Calculated properties

## aqueous conversion of [Co(C2HO4)(H2O)5]²⁺ (octahedral, singlet, ligand bound by 1 carboxyl O, protonated at carboxyl O) to [Co(C2HO4)(H2O)4]²⁺ (octahedral, singlet, ligand bound by 2 carboxyl O, protonated at carboxyl O), balanced by liquid water; ligand, in any protonation state: oxalate
ωB97M-V/SMD//B3LYP-D4 with no outer waters results
remark: not checked against measurements
Gibbs energy change under standard-state conditions at 25 °C: -4.7 kJ mol⁻¹

## single Au atom adsorbed at the B step edge (triangular microfacet) of Ru(0001)
transition-state theory on PBEsol results
remark: the same calculation in r2SCAN+rVV10 missed its lab check on barriers
jump rate per path parallel to the step at its foot, 25 °C: 1100 s⁻¹
jump rate per path parallel to the step at its foot, 100 °C: 72000 s⁻¹
jump rate per path parallel to the step at its foot, 250 °C: 8.7e+06 s⁻¹
jump rate per path parallel to the step at its foot, 400 °C: 1.2e+08 s⁻¹

## interstitial carbon near the interface of nitridated SiO2 on 4H-polytype SiC(11-20), 2.3 Å into the 4H-SiC from interface 2, bonded to 1 C + 1 N + 1 Si at charge +2, bonded to 4 Si at charge -1
r2SCAN meta-GGA results
remark: one site in one model; the defect moves or rebonds away from this site; its depth differs with its charge; the same calculation in HSE06 missed its lab check
thermodynamic transition level ε(0/-1) relative to the 4H-SiC valence band maximum: 2.53 eV

## amorphous indium-zinc oxide (1:1 In:Zn), In atom (bonded to 5 O; 2.65 Å from the defect) at an O vacancy holding two H (charge +2; as one H on metal and a hydroxyl; the missing O was bonded to 3 In; nearest metals In at 1.9 Å, In at 2.3 Å, In at 2.7 Å, Zn at 3.3 Å and Zn at 3.4 Å)
HSE06 on r²SCAN geometries results
remark: such values missed their lab check, which had only other elements; a learned potential made the glass; includes a lasting rearrangement of the glass
¹¹⁵In NQCC (C_Q): -246 MHz